DFT results

formula  space group  method  remark  bulk over shear modulus  longitudinal sound speed [km/s]  transverse sound speed [km/s]  mean sound speed [km/s]  Debye temperature [K]  minimum lattice thermal conductivity [W/(m K)]
tetragonal SnIrRhLaP  P4/nmm  DFT-r2SCAN  metallic, and in good metals electrons carry most of the heat  2.20  4.88  2.60  2.90  324  0.79
orthorhombic PbICl  Pnma  r2SCAN+rVV10  -  2.08  2.46  1.33  1.49  142  0.29
rhombohedral ordered Cd0.5Zn0.5O  R3m  DFT-r2SCAN  -  5.07  4.93  1.95  2.21  273  0.85
rhombohedral CrIn2BiO6  R3  r2SCAN+U  -  2.76  5.71  2.83  3.17  403  1.2